First-principles data

Cd on Si's site in α-Si3N4 in P31c (on the 6c site with 4 N neighbours at a mean 1.73 Å) was studied in r²SCAN (remark: this charge state isn't settled), where its shortest Cd–N bond length, q = +1 equals 2.05 Å, its Δr(Cd) from the lattice site, q = +1 equals 0.10 Å, its shortest Cd–N bond length, q = -4 equals 2.07 Å and its Δr(Cd) from the lattice site, q = -4 equals 0.10 Å.
The reaction ZrBr3* + F* + SiBr4(g) → ZrBr4* + SiFBr3(g) at a top Zr atom (originally bonded to 6 F) on ZrF4(100) in the β phase (1.54 nm² cell) was studied in HSE06-D3(BJ)//r2SCAN+rVV10 (remark: not checked against measurements; a state may be metastable), where its ΔE_rxn for the ligand-uptake step equals 0.43 eV.
The reaction GeH4 → GeH3* + H* (with the H going to the surface's O, opening one of the surface's Si-O bonds) on amorphous SiO2 with 4.1 OH per 100 Å² of surface (1.45 nm² cell, gas at 10 Pa) was studied in transition-state theory on rev-vdW-DF2//r2SCAN+rVV10 (remark: this method missed its lab check on sticking probabilities; one patch of a glass that a learned potential made; the product can fall back, so it assumes a further step that takes 1 s; the reference surface relaxed to a lower form; the slab has a lower form; with estimated vibrations), where its log10 of the net turnover frequency in s⁻¹ at 150 °C, neglecting competing reactions equals -23.3, its log10 of the net turnover frequency in s⁻¹ at 250 °C, neglecting competing reactions equals -18.8, its log10 of the net turnover frequency in s⁻¹ at 350 °C, neglecting competing reactions equals -17.3 and its log10 of the net turnover frequency in s⁻¹ at 450 °C, neglecting competing reactions equals -16.7.
Within r2SCAN + transition-state theory, V_O in a-In-Ga-Zn-O (In:Ga:Zn = 2:3:1) (174-atom sample no. 5) (remark: a learned potential made the glass; not checked against measurements) is found to have a log10 of the defect diffusivity in cm²/s, charge +2, 100 °C of -19.9, a log10 of the defect diffusivity in cm²/s, charge +2, 200 °C of -16.1, a log10 of the defect diffusivity in cm²/s, charge +2, 300 °C of -13.6 and a log10 of the defect diffusivity in cm²/s, charge +2, 400 °C of -11.9.